Calculated properties

| crystal | system | theory | remark | bond dissociation energy (BDE) at 0 K [eV] |
|---|---|---|---|---|
| gas-phase ZnCl(OSiH₃) fragmentation yielding ZnCl and SiH₃O | - | B2GP-PLYP-D3(BJ)//ωB97X-D3(BJ) | not checked against measurements | 4.44 |
| WFCl₄ + F channel of gas-phase WF₂Cl₄ dissociation | - | ωB97M-V//ωB97X-D3(BJ) | not checked against measurements | 3.75 |
| gas-phase dissociation iBu → CH3CH(CH)CH3 + H | parent molecule: isobutyl radical | CCSD(T)//ωB97X-D3(BJ) | not checked against measurements | 4.59 |
| HfHF + F channel of gas-phase HfHF₂ dissociation | - | r²SCAN-D4//ωB97X-D3(BJ) | not checked against measurements | 7.17 |
| RhCl → Rh + Cl (gas phase) | - | CCSD(T)//ωB97X-D3(BJ) | not checked against measurements; a ground state's spin is unsure; an atom's spin-orbit lowering may be too small | 3.47 |
| SiBr₃ + Cl channel of gas-phase SiClBr₃ dissociation | - | PBE0-D3(BJ)//ωB97X-D3(BJ) | not checked against measurements | 4.38 |
| gas-phase dissociation Et2O → CH3CH2OCH2 + CH3 | parent molecule: diethyl ether | ωB97M-V//ωB97X-D3(BJ) | not checked against measurements | 3.67 |
| the gas-phase dissociation HfCp2F2 → HfCpF2 + Cp | - | r²SCAN-D4//ωB97X-D3(BJ) | not checked against measurements | 3.81 |
| C₂H₃F + H channel of gas-phase CH₂FCH₂ dissociation | parent molecule: 2-fluoroethyl radical | CCSD(T)//ωB97X-D3(BJ) | not checked against measurements | 1.35 |
| gas-phase dissociation SiMe4 → SiMe3 + CH3 | - | ωB97M-V//ωB97X-D3(BJ) | not checked against measurements | 4.03 |
| gas-phase ScH₂(NH₂) fragmentation yielding ScH₂ and NH₂ | - | PBE0-D3(BJ)//ωB97X-D3(BJ) | not checked against measurements | 4.26 |
| scission of the bond to F in gaseous CF₃CF=CH₂ yielding CF₃CCH₂ | parent molecule: 2,3,3,3-tetrafluoropropene | B2GP-PLYP-D3(BJ)//ωB97X-D3(BJ) | not checked against measurements | 5.22 |
| gas-phase dissociation TiCl3(NEt2) → TiCl2(NEt2) + Cl | - | B2GP-PLYP-D3(BJ)//ωB97X-D3(BJ) | not checked against measurements | 4.39 |
| gas-phase dissociation InMe2(NH3) → InMe2 + NH3 | - | B2GP-PLYP-D3(BJ)//ωB97X-D3(BJ) | not checked against measurements | 0.48 |
| gas-phase W(CO)₂(NO) fragmentation yielding W(CO)₂ and NO | - | r²SCAN-D4//ωB97X-D3(BJ) | not checked against measurements | 3.66 |
| gas-phase dissociation As(OEt)2 → As(OEt) + OEt | - | B2GP-PLYP-D3(BJ)//ωB97X-D3(BJ) | not checked against measurements; a structure keeps a stray imaginary mode | 3.02 |
| gas-phase dissociation FeCpCl(CO)2 → FeCp(CO)2 + Cl | - | r²SCAN-D4//ωB97X-D3(BJ) | not checked against measurements | 2.98 |
| NO₂ + Cl channel of gas-phase ClNO₂ dissociation | - | PBE0-D3(BJ)//ωB97X-D3(BJ) | not checked against measurements | 1.50 |
| the gas-phase dissociation Nb(NH2)3 → Nb(NH2)2 + NH2 | - | B2GP-PLYP-D3(BJ)//ωB97X-D3(BJ) | not checked against measurements | 3.93 |
| gas-phase BCl₂(OH) fragmentation yielding BCl₂ and OH | - | ωB97M-V//ωB97X-D3(BJ) | not checked against measurements | 6.37 |
| the gas-phase dissociation TMDSO → (CH3)2SiHOSiH(CH2)CH3 + H | parent molecule: 1,1,3,3-tetramethyldisiloxane | B2GP-PLYP-D3(BJ)//ωB97X-D3(BJ) | not checked against measurements | 4.22 |
| gas-phase dissociation SiMe3(OtBu) → SiMe3 + OtBu | - | PBE0-D3(BJ)//ωB97X-D3(BJ) | not checked against measurements | 4.78 |
| CS + S channel of gas-phase CS₂ dissociation | - | B2GP-PLYP-D3(BJ)//ωB97X-D3(BJ) | not checked against measurements | 4.68 |
| the gas-phase dissociation TiCp2Cl → TiCpCl + Cp | - | B2GP-PLYP-D3(BJ)//ωB97X-D3(BJ) | not checked against measurements | 3.82 |
| the gas-phase dissociation MoH2F → MoH2 + F | - | B2GP-PLYP-D3(BJ)//ωB97X-D3(BJ) | not checked against measurements | 5.20 |
| the gas-phase dissociation Pt(CO)2(PH3) → Pt(CO)(PH3) + CO | - | ωB97M-V//ωB97X-D3(BJ) | not checked against measurements | 0.97 |
| gas-phase dissociation SiF3(NHtBu) → SiF3 + NHtBu | - | r²SCAN-D4//ωB97X-D3(BJ) | not checked against measurements | 4.55 |
| gas-phase dissociation GeHMe3 → GeHMe2 + CH3 | - | r²SCAN-D4//ωB97X-D3(BJ) | not checked against measurements | 3.14 |
| Mo(OH)₂ + O channel of gas-phase MoO(OH)₂ dissociation | - | B2GP-PLYP-D3(BJ)//ωB97X-D3(BJ) | not checked against measurements; a ground state's spin is unsure | 6.90 |
| gas-phase dissociation pyridine → C5H4N (SMILES [c]1ccncc1) + H | - | PBE0-D3(BJ)//ωB97X-D3(BJ) | not checked against measurements | 4.62 |
| the gas-phase dissociation SiH2(OEt)2 → SiH2(OEt) + OEt | - | ωB97M-V//ωB97X-D3(BJ) | not checked against measurements; a structure keeps a stray imaginary mode | 5.01 |
| gas-phase dissociation SiMe2(NC4H8) → SiMe(NC4H8) + CH3 | ligand: pyrrolidino | ωB97M-V//ωB97X-D3(BJ) | not checked against measurements | 1.94 |